{"formula": "SiO2", "sg": "No. 152", "case": "α-quartz structure, in shear on (01-11) along [-12-1-3], other stresses relaxed", "xc": "r2SCAN", "remark": "the indices depend on the axes' setting, which may be turned 180° about c from the usual one", "lowest phonon frequency (of the zone-centre optical modes, negative if imaginary, at 42% shear strain) [THz]": 4.95}